r2SCAN+rVV10 run on W2SeS2Te (space group Cm), +1% uniaxial strain along [001], other dimensions held finished: nearest-neighbor distance averaged over all atoms = 2.483 Å, shortest W nearest-neighbour distance = 2.394 Å, largest W–ligand distance in the first coordination shell = 2.715 Å
r2SCAN run on Hf2CSn MAX phase, strained +4.5% in shear between [1-100] and [0001] finished: nearest-neighbor distance averaged over all atoms = 2.445 Å, shortest Hf nearest-neighbour distance = 2.261 Å, largest Hf–ligand distance in the first coordination shell = 2.297 Å
r2SCAN run on Al3CuRu2 (space group Pm), in the Ag2CuAl3 lattice finished: nearest-neighbor distance averaged over all atoms = 2.612 Å, mean bond length between the Ru site and its 12 nearest neighbours = 2.782 Å
r2SCAN run on Zn4Cu6VTa (space group I4/mmm), strained +3.6% in shear between [110] and [001] finished: nearest-neighbor distance averaged over all atoms = 2.556 Å, shortest Ta nearest-neighbour distance = 2.656 Å, largest Ta–ligand distance in the first coordination shell = 2.720 Å
r2SCAN run on Ti3Ni2Zn3 (space group P-62m), on the lattice of Ti3Ni2Au3 finished: nearest-neighbor distance averaged over all atoms = 2.586 Å, mean bond length between the Zn site and its 12 nearest neighbours = 2.847 Å
r2SCAN run on Pb2BiSbSe5 (space group Cm), on the lattice of Sn2BiSbSe5 finished: nearest-neighbor distance averaged over all atoms = 2.806 Å, mean bond length between the Pb site and its 6 nearest neighbours = 3.025 Å
r2SCAN run on MoV2C2 (space group R-3m), on the lattice of ZrV2C2 finished: nearest-neighbor distance averaged over all atoms = 2.072 Å, mean bond length between the Mo site and its 6 nearest neighbours = 2.248 Å
HSE06 run on Mg2Cd3Se5 (space group R-3m), +5.4% shear strain between [1-100] and [11-20] finished: nearest-neighbor distance averaged over all atoms = 2.743 Å, shortest Se nearest-neighbour distance = 2.711 Å, largest Se–ligand distance in the first coordination shell = 2.876 Å
r2SCAN run on ordered Mg0.5Zn0.5O (space group Pmn21), biaxially strained by +1.6% in the (001) plane, cell otherwise fixed finished: nearest-neighbor distance averaged over all atoms = 1.969 Å, shortest Mg nearest-neighbour distance = 1.969 Å, largest Mg–ligand distance in the first coordination shell = 2.008 Å
PBEsol run on Pb3ZnS2Se2 (space group R3m), on the lattice of Pb3CdS2Se2 finished: nearest-neighbor distance averaged over all atoms = 2.830 Å, mean bond length between the Zn site and its 6 nearest neighbours = 2.745 Å
r2SCAN run on Al4PAs2Sb (space group P-4m2), in the Ga4PAs2Sb lattice finished: nearest-neighbor distance averaged over all atoms = 2.459 Å, mean bond length between the Al site and its 4 nearest neighbours = 2.483 Å
HSE06+D3 run on ZrSSe (space group P21/m), +1.5% biaxial strain in the (100) plane, other dimensions held finished: nearest-neighbor distance averaged over all atoms = 2.604 Å, shortest Se nearest-neighbour distance = 2.691 Å, largest Se–ligand distance in the first coordination shell = 2.704 Å
r2SCAN run on ZrV2N3 (space group R32), on the lattice of ZrNb2N3 finished: nearest-neighbor distance averaged over all atoms = 2.194 Å, mean bond length between the V site and its 6 nearest neighbours = 2.204 Å
PBEsol run on Cu2BaAs2 (space group P4/nmm), in the BaCu2Sb2 lattice finished: nearest-neighbor distance averaged over all atoms = 2.768 Å, mean distance between the As site and its first-shell neighbors = 2.634 Å
r2SCAN run on cubic BAs (space group F-43m), +1.12% shear strain between [110] and [001] finished: nearest-neighbor distance averaged over all atoms = 2.065 Å, shortest As nearest-neighbour distance = 2.065 Å, largest As–ligand distance in the first coordination shell = 2.080 Å
PBEsol run on Sn3SeTe2 (space group P-3m1), in the Ge3SeTe2 lattice finished: nearest-neighbor distance averaged over all atoms = 2.890 Å, mean distance between the Sn site and its first-shell neighbors = 2.905 Å